crystal, system, theory, remark, result
bare TiN(100), "reaction acetone → C3H6O* (in which its C bonds to the surface's N), 1.16 nm² cell", optB88-vdW//r2SCAN+rVV10, r2SCAN+rVV10 missed its lab check on barriers, ΔE‡ (from the adsorbed state) 0.70 eV; transition-state energy referenced to the reactants at infinite separation -0.45 eV
dimer-reconstructed Si(100)-(2×1) surface with each dimer atom capped by one H, "etch step (*Ge)(*Si)(*SiH)SiF + HF(g) → (*Si)(*SiH)SiF2 + *GeH (HF breaking the Si-Ge back bond; Ge in place of one of the site's Si neighbours), 1.18 nm² cell", r2SCAN+rVV10, this method missed its lab check on barriers, "ΔE‡ relative to the adsorbed state 1.48 eV; energy of the TS referenced to the separated reactants 1.10 eV; reverse activation barrier, E_a,rev 1.82 eV"
β-Si3N4(0001) with 6.0 NH2 and 6.0 NH per nm², "reaction N-H* + SiH3(NiPr2) → N-SiH3* + HNiPr2 (first ligand exchange), 1.50 nm² cell", r2SCAN+rVV10, this method missed its lab check on barriers, "transition-state energy relative to the adsorbed state 1.37 eV; apparent barrier referenced to separated reactants 0.84 eV; barrier for the back reaction of the adsorbed products 1.53 eV; overall activation energy, largest rise from any state to a later one, with desorption included 1.37 eV"
otherwise clean silicon (001) surface with 2×1 periodicity and a single carbon atom immediately below the reaction site, "reaction SiH2* → SiH* + H* (decomposition of an adsorbed fragment; the group's H moves to a surface Si atom that is bonded to its site) bridging neighbouring atoms of two dimers in one row (Si and Si), 2.36 nm² cell", RPBE//r2SCAN+rVV10, "r2SCAN+rVV10 missed its lab check on barriers; a state with two lone dangling bonds may have a lower, spin-polarized form", barrier height 0.41 eV; barrier for the reverse reaction 0.64 eV
amorphous SiO₂ bearing 1.4 free OH groups per nm², "ligand transfer O* + Hhfac → O-H* + hfac*, which hands hfac to a top Si atom (originally bonded to 4 O), 1.45 nm² cell", HSE06-D3(BJ)//r2SCAN+rVV10, "not checked against measurements; a higher saddle may lie on the way; one patch of a glass that a learned potential made; the barrier may be largely the molecule's release from another site; the site is in a strained three-membered ring; the surface is metastable, as it has a lower form", "ΔE‡ relative to the adsorbed state 1.02 eV; energy of the TS referenced to the separated reactants 0.11 eV; E_a,overall (largest rise from any state to a later one) 1.02 eV"
"clean, 2×1-reconstructed three-layer Ge film on Si(001)", "reaction AsH3(g) → AsH2* + H* (dissociative adsorption) at the two atoms of one dimer (bare Ge and bare Ge), 2.36 nm² cell", HSE06-D3(BJ)//r2SCAN+rVV10, r2SCAN+rVV10 missed its lab check on barriers, transition-state energy relative to the adsorbed state 0.90 eV; apparent barrier referenced to separated reactants -0.11 eV; barrier for the reverse reaction 1.72 eV
(110) surface of germanium with every outermost atom terminated by a single hydrogen atom, "etch step (*Ge)(*GeH)2GeH + HCl(g) → (*Ge)(*GeH)GeHCl + *GeH2 (HCl breaking the Ge-Ge chain bond), 1.36 nm² cell", rev-vdW-DF2//r2SCAN+rVV10, r2SCAN+rVV10 missed its lab check on barriers, intrinsic activation barrier (referenced to the adsorbed reactants) 1.78 eV; ΔE‡ measured from the separated reactants 1.63 eV; reverse activation barrier 1.21 eV; overall activation barrier ΔE‡ (largest uphill difference between any state and a subsequent one) 1.78 eV
amorphous WO₃ with 4.1 OH/nm² (model of the native oxide on W), "reaction Ru(dmbd)(CO)3 → Ru(dmbd)(CO)2* + CO (Ru(dmbd)(CO)3 = tricarbonyl(2,3-dimethylbutadiene)ruthenium), 1.46 nm² cell", HSE06-D3(BJ)//r2SCAN+rVV10, r2SCAN+rVV10 missed its lab check on barriers; a lower path may exist; one patch of a glass that a learned potential made, ΔE‡ (from the adsorbed state) 1.53 eV; transition-state energy referenced to the reactants at infinite separation 0.82 eV
clean α-Al₂O₃(0001), "etch step CHF3(g) → CF2 (near the surface, with no covalent bond to it) + F (on 1 Al) + H (on 1 O) (CHF3 breaking its C-F bond), 1.37 nm² cell", ωB97M-V//r2SCAN+rVV10, not checked against measurements, "ΔE‡ relative to the adsorbed state 0.73 eV; energy of the TS referenced to the separated reactants -0.08 eV; reverse activation barrier, E_a,rev 0.16 eV"
α-AlF3(01-12) with one added AlF3 unit, "ligand transfer F* + HCOOH → HCOO* + HF, which hands HCOO to the added Al atom (originally bonded to 5 F), 1.92 nm² cell", RPBE//r2SCAN+rVV10, r2SCAN+rVV10 missed its lab check on barriers; a higher saddle may lie on the way; a lower path may exist; the barrier may be largely the molecule's release from another site, ΔE‡ relative to the adsorbed state 1.63 eV; energy of the TS referenced to the separated reactants 0.49 eV; E_TS − E_products(ads) 0.71 eV
"amorphous Si₂N₂O surface terminated with 1.7 NH₂, 3.4 OH and 3.4 NH groups per nm²", "reaction N-H* + Si3H8 → N-SiH(SiH3)2* + H2, 1.18 nm² cell", optB88-vdW//r2SCAN+rVV10, r2SCAN+rVV10 missed its lab check on barriers; its edge-sharing tetrahedra may be unusually reactive; one patch of a glass that a learned potential made; the slab has a lower form, ΔE‡ (from the adsorbed state) 1.67 eV; transition-state energy referenced to the reactants at infinite separation 0.95 eV
bare molybdenum(110), "reaction Mo(PhEt)2 → Mo(PhEt)* + PhEt* (Mo(PhEt)2 = bis(ethylbenzene)molybdenum), 1.12 nm² cell", r2SCAN+rVV10, this method missed its lab check on barriers; a higher saddle may lie on the way; crowded by its periodic images; the adsorbed molecule has a nearly broken bond; the saddle may be that of another motion, ΔE‡ (from the adsorbed state) 0.75 eV
amorphous phase of HfAl₂O₅, "reaction Al-O + H2O → Al-OH + H-O of one molecule with one Al-O bond, at one 1.75 Å bond picked as typical, with the attacked Al bonded to 4 O, and the leaving O to 1 Al and 2 Hf at angles of 96° and 126° to the bond", r2SCAN+rVV10, "barely checked against measurements; a learned potential made the glass; other bonds change too; probably about 0.2 eV too low, to judge by coupled cluster on molecules; the search is unsure in glasses with a metal; the attacked bond doesn't fully break", energy barrier relative to the most stable pre-reaction complex at the bond 0.84 eV
H-terminated Ru(0001) with one H atom in every fcc hollow, "reaction Ru(EtCp)2 → Ru(EtCp)* + EtCp* (Ru(EtCp)2 = bis(ethylcyclopentadienyl)ruthenium), 1.01 nm² cell", optB88-vdW//r2SCAN+rVV10, r2SCAN+rVV10 missed its lab check on barriers; crowded by its periodic images; the saddle may be that of another motion, ΔE‡ (from the adsorbed state) 1.98 eV; transition-state energy referenced to the reactants at infinite separation 0.88 eV
Si(001)-(2×1) with all other surface sites capped by H, "reaction SiH2Cl2(g) → SiH2Cl* + Cl* (dissociative adsorption; SiH2Cl goes to the P atom and Cl to the Si atom) at the two atoms of one dimer (bare Si and bare P), 2.36 nm² cell", rev-vdW-DF2//r2SCAN+rVV10, r2SCAN+rVV10 missed its lab check on barriers; a barrierless path may exist, "transition-state energy relative to the adsorbed state 0.94 eV; apparent barrier referenced to separated reactants 0.60 eV; barrier for the reverse reaction 1.31 eV; E_a,overall (largest energy increase from any state to a later one) 0.94 eV"